{"formula": "Ga dangling-bond centre with two As and one O neighbours near the interface of Al2O3 and cation-terminated In0.5Ga0.5As(001)", "case": "0.5 Å into the In0.5Ga0.5As from interface 1, the upper cation-terminated (001) face of In0.5Ga0.5As against Al2O3, total charge +1, reaction: Ga-H + H in a bond of the channel → bare Ga + H2", "xc": "HISS", "remark": "one path at one site in one model; the bonds that change differ from those named; not checked against measurements", "energy of the transition state relative to the neutral dangling bond alone, H2 in the gas and a hole at the valence edge of In0.5Ga0.5As [eV]": 0.16}